Computed values

silver(II) triflate (P-1, No. 2) / r2SCAN+rVV10 / main component V_zz of the EFG tensor at Ag: -15.4 ×10²¹ V/m² / (V_xx − V_yy)/V_zz at the Ag site: 0.07 / main component V_zz of the EFG tensor at C: -2.99 ×10²¹ V/m² / (V_xx − V_yy)/V_zz at the C site: 0.00 / main component V_zz of the EFG tensor at S: 1.49 ×10²¹ V/m² / (V_xx − V_yy)/V_zz at the S site: 0.93
Li4Sc3NpTe8 (R-3m) / r2SCAN+rVV10 / main component V_zz of the EFG tensor at Sc: -0.43 ×10²¹ V/m² / (V_xx − V_yy)/V_zz at the Sc site: 0.31 / size of the Sc NMR quadrupolar coupling C_Q: 2.29 MHz / max. NQR freq. (Sc): 0.485 MHz